DFT results

Q: What does r²SCAN+rVV10 give for PtSc6Br10 (P-1)?
A: The density is 4.62 g/cm³, the energy above competing phases is -3 meV/atom and the cohesive energy is 4.47 eV/atom.

Q: What does linear response in r²SCAN give for LiPdH (I41md)?
A: The electron-phonon coupling λ in r2SCAN is 0.54.

Q: What does HSE give for wolframite-type ZnWO4?
A: The electronic permittivity is 4.44, the lowest optical vibration at Γ is 84 cm⁻¹ and the highest vibration at Γ, with the longitudinal shift is 927 cm⁻¹.

Task: estimate the HSE result for TlCaSbTe3 (C2/m).
Answer: computed least direct gap 0.95 eV

Q: What does r²SCAN give for LaPS (Pnma)?
A: The electronic permittivity is 9.32.

Task: estimate the r²SCAN result for NaCu2S2 (P-3m1).
Answer: magnetic moment 0.0 μB/atom

Task: estimate the r²SCAN+rVV10 result for CdAlSbS (R3m).
Answer: magnetic moment 0.0 μB/atom

Q: What does r²SCAN+rVV10 give for LiSrBiSe3 (Imm2)?
A: The volume is 27 Å³/atom.

Q: What does r²SCAN give for HF (Cmc2_1)?
A: The largest coupling of a longitudinal thickness vibration is 27.1 %, the largest longitudinal piezoelectric strain coefficient is 16.2 pC/N, the largest longitudinal piezoelectric stress coefficient is 0.99 C/m², the largest longitudinal piezoelectric voltage coefficient is 280.0 mV m/N, the hydrostatic piezoelectric coefficient is 10.1 pC/N and the largest piezoelectric shear coefficient is 14.8 pC/N.

Task: estimate the r²SCAN result for Ca3PN (R-3c).
Answer: formation energy -1.2 eV/atom

Task: estimate the anisotropic Eliashberg theory in PBEsol result for Ba5Tl2In3Pb (P-6m2).
Answer: superconducting temperature by anisotropic Eliashberg theory 0.5 K

Q: What does r²SCAN+rVV10, averaged at 300 K give for BaPb2S3 (P-3m1)?
A: The mean hole mass is 0.50 mₑ.

In experiments on Ga2O3 (C2/m), the band gap is 4.8 eV (approximate).
Q: What does HSE give for Ga2O3 (Cc)?
A: The computed band gap is 4.3 eV.

Q: What does r²SCAN+rVV10 give for ZnBr3Cl (P3_112)?
A: The computed band gap is 1.7 eV.

Task: estimate the r²SCAN+rVV10 result for NaBiSn2Te4 (P2/m).
Answer: density 6.44 g/cm³, energy above competing phases 31 meV/atom, cohesive energy 3.01 eV/atom and states at Fermi level 0.07 per eV per atom

Task: estimate the r²SCAN result for La3AgGeS7 (P6_3).
Answer: formation energy -1.8 eV/atom